When HfNbWC₃ in P3m1 is calculated with r2SCAN, the average DOS within approximately ±0.4 eV of the Fermi level is 0.332 states/eV per atom.

We ran r2SCAN on the (100) face of CrB-type WB (9.5 Å film) and found that its vacuum work function is 4.76 eV.

When a neutral missing O atom (site 2 of 3) in KH₃Cu₂P₂O₈F₂ in C2/m (36-atom cell) is calculated with MS-PBEl, the total magnetic moment per cell is 4 Bohr magnetons and the largest on-site spin moment is 0.729 Bohr magnetons.

We ran rVV10 on RbO₈ in P4/mmm and found that its average DOS within approximately ±0.4 eV of the Fermi level is 0.443 states/eV per atom.

We ran TM on La₃BiO₃ in C2/m (remark: doubtful: it includes the strain energy of another functional's geometry) and found that its heat of formation is -2.85 eV atom⁻¹.

We ran HSE06 on ordered Sn₀.₄Si₀.₁Ge₀.₅ in Cm and found that its average DOS within approximately ±0.4 eV of the Fermi level is 0.032 states/eV per atom.

We ran N12 on a neutral Zn-on-Mg antisite defect in Mg₂HgZn₂Te₅ in Imm2 (30-atom cell, from the pure elements) (remark: doubtful: it includes the strain energy of another functional's geometry) and found that its formation energy E_f is 0.57 eV.

When AgF in P6₃/mmc is calculated with optB88-vdW, the average DOS within approximately ±0.4 eV of the Fermi level is 0.550 states/eV per atom.